DFT results

| Crystal | Symmetry | Case | Functional | Remark | Result |
|---|---|---|---|---|---|
| orthorhombic Al2NAs | Pmn21 | -1% uniaxial strain along [100] | DFT (LDA) | - | maximum distance from Al to its first-shell neighbors 1.963 angstrom; mean transverse strain ε_trans 0.275 % |
| orthorhombic Ti2AlAuO6 | Pmm2 | at 10 GPa | DFT-PBEsol | doubtful | maximum distance from Al to its first-shell neighbors 1.837 angstrom |
| Al2Se2ClBr | Pmm2 | -1.2% biaxial strain in the (001) plane | PBE+D3(BJ) | - | maximum distance from Al to its first-shell neighbors 2.566 angstrom; strain component in the direction normal to (001) 0.894 % |
| orthorhombic ordered In0.8Al0.2P0.4Sb0.6 | Imm2 | +1% biaxial strain in the (001) plane | DFT-r2SCAN | - | maximum distance from Al to its first-shell neighbors 2.674 angstrom; strain component in the direction normal to (001) -1.099 % |
| orthorhombic Al5WTi2 | Pmm2 | -1% biaxial strain in the (001) plane | DFT-PBEsol | - | maximum distance from Al to its first-shell neighbors 2.945 angstrom; strain component in the direction normal to (001) 1.000 % |
| monoclinic ordered In0.5Ga0.25Al0.25As | Pm | -3% biaxial strain in the (100) plane | DFT-PBE | - | maximum distance from Al to its first-shell neighbors 2.486 angstrom; strain component in the direction normal to (100) 1.484 % |
| In2AlPAs2 | Cm | -0.8% uniaxial strain along [010] | DFT (LDA) | - | maximum distance from Al to its first-shell neighbors 2.451 angstrom; mean transverse strain ε_trans 0.224 % |
| Ga3Al5N8 | Cm | -1.5% biaxial strain in the (001) plane | DFT-PBEsol | - | maximum distance from Al to its first-shell neighbors 1.899 angstrom; strain component in the direction normal to (001) 1.025 % |
| triclinic ordered AlTa0.5Nb0.5N2O | P1 | -1% biaxial strain in the (001) plane | DFT-PBE | - | maximum distance from Al to its first-shell neighbors 1.905 angstrom; strain component in the direction normal to (001) 0.993 % |
| orthorhombic ordered Ga0.75Al0.25P | Pmm2 | - | DFT-PBE | - | maximum distance from Al to its first-shell neighbors 2.380 angstrom |
| La2InAl2Sb | Imm2 | -3% biaxial strain in the (001) plane | DFT-PBEsol | - | maximum distance from Al to its first-shell neighbors 2.649 angstrom; strain component in the direction normal to (001) 2.523 % |
| orthorhombic ordered Ti3Al0.5In0.5C | Pmma | -1.5% biaxial strain in the (100) plane | DFT-PBEsol | - | maximum distance from Al to its first-shell neighbors 2.977 angstrom; strain component in the direction normal to (100) 1.009 % |
| Sc2GaAl3N6 | Cm | -1% biaxial strain in the (100) plane | DFT-PBE | - | maximum distance from Al to its first-shell neighbors 2.171 angstrom; strain component in the direction normal to (100) 0.417 % |
| orthorhombic ordered In0.25Al0.75P0.5As0.5 | Pmm2 | +3% biaxial strain in the (010) plane | DFT-PBEsol | - | maximum distance from Al to its first-shell neighbors 2.507 angstrom; strain component in the direction normal to (010) -1.753 % |
| orthorhombic cobalt aluminide | Pmm2 | -1.5% uniaxial strain along [001] | DFT-PBE | - | maximum distance from Al to its first-shell neighbors 3.130 angstrom |
| monoclinic ordered Ga0.25Al0.75As0.25Sb0.75 | Cm | -1% biaxial strain in the (100) plane | DFT-PBEsol | - | maximum distance from Al to its first-shell neighbors 2.687 angstrom; strain component in the direction normal to (100) 0.555 % |
| orthorhombic Al4AgNiCo2 | Pmmm | -1% uniaxial strain along [100] | DFT-PBEsol | - | maximum distance from Al to its first-shell neighbors 3.040 angstrom; mean transverse strain ε_trans 0.400 % |
| monoclinic Al5Cu3Co | P2/m | at 6 GPa | DFT-PBEsol | - | maximum distance from Al to its first-shell neighbors 2.885 angstrom; volume strain εV -5.015 % |
| In2Al2N3As | Cm | +2.4% uniaxial strain along [010] | DFT-PBEsol | - | maximum distance from Al to its first-shell neighbors 2.060 angstrom; mean transverse strain ε_trans -0.693 % |
| monoclinic AlGa2ScO6 | Cm | +1.5% biaxial strain in the (001) plane | DFT (LDA) | - | maximum distance from Al to its first-shell neighbors 2.044 angstrom; strain component in the direction normal to (001) -0.929 % |
| orthorhombic Al2CuAg2 | Immm | -1% biaxial strain in the (001) plane | DFT-PBE | - | maximum distance from Al to its first-shell neighbors 2.951 angstrom; strain component in the direction normal to (001) 0.768 % |
| monoclinic Al3In3Sb3PAs2 | Cm | at 0.5 GPa | DFT-PBEsol | - | maximum distance from Al to its first-shell neighbors 2.680 angstrom; volume strain εV -0.901 % |
| AlGa3N2Sb2 | Cm | at 3 GPa | DFT-PBEsol | - | maximum distance from Al to its first-shell neighbors 1.922 angstrom; volume strain εV -6.362 % |
| triclinic Al3Ga3AsP5 | P1 | at 1 GPa | DFT-PBE | - | maximum distance from Al to its first-shell neighbors 2.448 angstrom; volume strain εV -1.258 % |
| orthorhombic AlGa2Sb3 | Imm2 | +2% uniaxial strain along [100] | DFT-PBE | - | maximum distance from Al to its first-shell neighbors 2.713 angstrom; mean transverse strain ε_trans -0.453 % |
| orthorhombic ordered Ta0.5Nb0.5Al3 | Cmmm | -2.25% biaxial strain in the (010) plane | DFT-PBEsol | - | maximum distance from Al to its first-shell neighbors 2.851 angstrom; strain component in the direction normal to (010) 0.827 % |
| monoclinic ordered In0.25Al0.75P0.25As0.75 | Pm | -2.4% uniaxial strain along [001] | DFT-PBEsol | - | maximum distance from Al to its first-shell neighbors 2.477 angstrom; mean transverse strain ε_trans 0.653 % |
| orthorhombic AlGaInP3 | Imm2 | -2% biaxial strain in the (001) plane | DFT-PBE | - | maximum distance from Al to its first-shell neighbors 2.385 angstrom; strain component in the direction normal to (001) 1.892 % |
| monoclinic ordered Mg0.5Zn0.5Al2O4 | Cm | +0.75% biaxial strain in the (001) plane | DFT-r2SCAN | - | maximum distance from Al to its first-shell neighbors 2.021 angstrom; strain component in the direction normal to (001) -0.755 % |
| orthorhombic ordered Ga0.2Al0.8Sb | Imm2 | -1% uniaxial strain along [010] | DFT-PBEsol | - | maximum distance from Al to its first-shell neighbors 2.669 angstrom; mean transverse strain ε_trans 0.257 % |
| InGaAlN3 | Cm | +1.2% uniaxial strain along [100] | DFT-PBE | - | maximum distance from Al to its first-shell neighbors 1.952 angstrom; mean transverse strain ε_trans -0.328 % |
| TiNbAl6 | C2/m | -2.4% biaxial strain in the (100) plane | DFT-PBEsol | - | maximum distance from Al to its first-shell neighbors 2.883 angstrom; strain component in the direction normal to (100) 0.912 % |